Calculated properties

PBE+D3 predicts that Cu2AuAg (Pmm2) (+0.5% biaxial strain in the (001) plane) (remark: doubtful) has an electronic density of states near the Fermi level (within about 0.2 eV) of 0.288 states/eV per atom.
AM05 gives AuSbAsBr (R3m, No. 160) (on the lattice of AuSbAsI) an electronic density of states near the Fermi level (within about 0.2 eV) of 0.700 states/eV per atom and an average Fermi velocity of 4.595 10⁵ m/s.
TPSS gives Pd2Ge (P63/mmc) (on the lattice of Ni2Ge) an electronic density of states near the Fermi level (within about 0.2 eV) of 0.351 states/eV per atom.
LDA gives TaRuRhCo intermetallic (Pmmm, No. 47) (at 2.5 GPa) an electronic density of states near the Fermi level (within about 0.2 eV) of 0.953 states/eV per atom and an average Fermi velocity of 3.727 10⁵ m/s.
BLYP gives L12 TaCo3 (Pm-3m, No. 221) (-0.75% biaxial strain in the (110) plane) an electronic density of states near the Fermi level (within about 0.2 eV) of 1.009 states/eV per atom, an average Fermi velocity of 2.494 10⁵ m/s, a strain energy per atom of 1.938 meV per atom and a direction-averaged in-plane stress σ_ip (positive for tension) of -3.350 GPa.
revTPSS gives CuGaS2 (copper gallium sulfide) (R-3m, No. 166) (-1.5% biaxial strain in the (0001) plane) an electronic density of states near the Fermi level (within about 0.2 eV) of 0.333 states/eV per atom and an average Fermi velocity of 3.987 10⁵ m/s.
PBEsol gives Sr2AlVO6 (strontium aluminum vanadium oxide) (P4/mmm, No. 123) an electronic density of states near the Fermi level (within about 0.2 eV) of 0.085 states/eV per atom.
r2SCAN+rVV10 gives AuNbCSn (P3m1) (at 0.5 GPa) (remark: doubtful) an electronic density of states near the Fermi level (within about 0.2 eV) of 0.499 states/eV per atom.